Simulation summary

| compound | system | method | quadrupole coupling eQVzz/h of ²⁷Al [MHz] | net spin on the atom (in its Voronoi cell) [electrons] |
|---|---|---|---|---|
| AlN | nearest-neighbor Sc_Al–Si_Al pair, charge 0, spin 1/2, about C1 symmetry, nucleus: Al with 4 N at 1.87 to 1.94 Å, 2.97 Å from the atom with the most spin | DD-PBE0 on HSE06 geometries | -3.47 | 0.100 |
| α-Al₂O₃ | point defect Cd_Al, charge +1, spin 1, about C3 symmetry, nucleus: Al with 6 O at 1.85 to 1.98 Å, 1.88 Å from the atom with the most spin, mean of 3 alike | DD-PBE0 on HSE06 geometries | 1.80 | -0.001 |